Computed values

[r2SCAN meta-GGA] scandium zirconium titanium silicide ScZr4TiSi4 in No. 83: average volume per atom = 18 Å³ per atom
[r2SCAN meta-GGA] TiCoGeSi in No. 31: average volume per atom = 13 Å³ per atom
[rVV10] Sn2H2Cl4 in No. 14, +2% biaxial strain parallel to (001): E_strained − E_unstrained = 0.826 meV per atom, average in-plane stress (tensile positive) = 0.261 GPa
[CHGNet 0.3.0+D3(BJ) (machine-learned potential)] SnGeO4 in Cmmm, -2.4% biaxial strain in the (100) plane: average volume per atom = 11 Å³ per atom